Calculated properties

Crystal  Case  Functional  Remark  Isotropic As-75 hyperfine coupling of the atom with the most spin (charge state -1) [MHz]
As dangling bond backed by one each of As, Ga and In, with an Cl atom added, near the interface of Al2O3 on As-terminated In0.5Ga0.5As(001)  site in In0.5Ga0.5As, distance to interface 2 = 1.3 Å, lower (001) face with As termination, next to Al2O3  HSE06  one site in one model; the passivant doesn't stay bonded at the defect; the defect moves or rebonds away from this site; this method missed its lab check  78.7
a Si dangling bond (backed by three N) with As in place of the Si near the interface of Si3N4 on the polar faces of GaN  1.0 Å into the amorphous Si3N4 from interface 2, the N face, (000-1), of GaN against Si3N4  HSE06  one site in one model; this method missed its lab check  -12.2
As dangling bond (backed by two Ga and one As) with added OH near the interface of Al2O3 on As-terminated GaAs(001)  site in GaAs, distance to interface 2 = 1.2 Å, lower (001) face with As termination, next to Al2O3  HSE06  one site in one model; the passivant also bonds to other atoms; this method missed its lab check  661.5